Simulation summary

DFT (PBE) run on Li2NbAsO6 (R3) finished: electron effective mass = 1.08 electron masses
PBEsol+D3 run on trigonal ordered Ga0.75Al0.25P (P3m1) finished: electron effective mass = 0.29 electron masses
DFT (PBEsol) run on SnSi3O8 (R3m) finished: electron effective mass = 1.54 electron masses
GFN1-xTB (tight binding) run on cubic ordered Si0.25Ge0.75C (P-43m), ε_[001] = +1%, uniaxial finished: electron effective mass = 0.52 electron masses